loss of one H atom from adsorbed CH3C(C)CHC(CH2)CH3 to the Ru(0001) surface, leaving CH3C(C)CHC(CH)CH3* and H* / r²SCAN+rVV10//rev-vdW-DF2 (remark: not checked against measurements) / reaction energy with each species adsorbed separately: -0.60 eV
methylated a-SiO2 (SiOCH model) with 2.8 Si-CH3 and 1.4 OH per nm², reaction O-H* + Hf(NMe2)4 → O-Hf(NMe2)3* + HNMe2 (Hf(NMe2)4 = tetrakis(dimethylamido)hafnium) at a full inhibitor layer of bis(dimethylamino)dimethylsilane (bound by SiMe2(NMe2)2 + H* → SiC4H12N* + C2H7N; 0.7 per nm²), supercell area of 1.45 nm² / rev-vdW-DF2//r²SCAN+rVV10 (remark: not checked against measurements; one patch of a glass that a learned potential made; the slab may have a lower form) / reaction energy to the adsorbed products, relative to the separated reactants: -1.40 eV / ΔE_rxn (separated reactants → separated products): -0.73 eV